With a calculation of effective masses (r²SCAN on HSE06's structure, without spin-orbit coupling), we obtain for Li₂GaGeO₃N in Ama2 a magnitude of the exchange splitting of the conduction band edge of 0.00 eV, an energy separation to the next conduction band at the CBM of 2.93 eV, a smallest separation ΔE_min to the next band for near-edge hole states of 0.24 eV, a minimum eigenvalue of the hole effective-mass tensor of 1.80 mₑ, a largest principal effective mass of holes of 5.17 mₑ and an abs(Ev↑ − Ev↓) of 0.00 eV. Calculations on MgBr2 in P42/mnm with a calculation of effective masses (r²SCAN on HSE06's structure, without spin-orbit coupling) yield a magnitude of the exchange splitting of the conduction band edge of 0.00 eV, an energy separation to the next conduction band at the CBM of 1.79 eV, a smallest separation ΔE_min to the next band for near-edge hole states of 0.28 eV, a minimum eigenvalue of the hole effective-mass tensor of 1.19 mₑ, a largest principal effective mass of holes of 2.12 mₑ and an abs(Ev↑ − Ev↓) of 0.00 eV. With a calculation of effective masses (r²SCAN on HSE06's structure, without spin-orbit coupling), we obtain for BiAsO₃ in P2₁/c a magnitude of the exchange splitting of the conduction band edge of 0.00 eV, an energy separation to the next conduction band at the CBM of 0.22 eV, a smallest separation ΔE_min to the next band for near-edge hole states of 0.09 eV, a minimum eigenvalue of the hole effective-mass tensor of 1.61 mₑ, a largest principal effective mass of holes of 4.68 mₑ and an abs(Ev↑ − Ev↓) of 0.00 eV. With a calculation of effective masses (r²SCAN on HSE06's structure, without spin-orbit coupling), we obtain for monoclinic In₂Ge₂O₇ a magnitude of the exchange splitting of the conduction band edge of 0.00 eV, an energy separation to the next conduction band at the CBM of 4.61 eV, a smallest separation ΔE_min to the next band for near-edge hole states of 0.02 eV, a minimum eigenvalue of the hole effective-mass tensor of 1.51 mₑ, a largest principal effective mass of holes of 7.81 mₑ and an abs(Ev↑ − Ev↓) of 0.00 eV. With a calculation of effective masses (r²SCAN on HSE06's structure, without spin-orbit coupling), we obtain for Sn₂OF₂ in C2/m a magnitude of the exchange splitting of the conduction band edge of 0.00 eV, an energy separation to the next conduction band at the CBM of 0.47 eV, a smallest separation ΔE_min to the next band for near-edge hole states of 0.26 eV, a minimum eigenvalue of the hole effective-mass tensor of 0.86 mₑ, a largest principal effective mass of holes of 5.09 mₑ and an abs(Ev↑ − Ev↓) of 0.00 eV. With a calculation of effective masses (r²SCAN on HSE06's structure, without spin-orbit coupling), we obtain for Zn₅BeSe₄Br₄ in P4̄2m a magnitude of the exchange splitting of the conduction band edge of 0.00 eV, an energy separation to the next conduction band at the CBM of 1.01 eV, a smallest separation ΔE_min to the next band for near-edge hole states of 0.00 eV, a minimum eigenvalue of the hole effective-mass tensor of 0.98 mₑ, an abs(Ev↑ − Ev↓) of 0.00 eV and an energy separation between the highest and second-highest valence bands at the VBM k-point of 0.00 eV.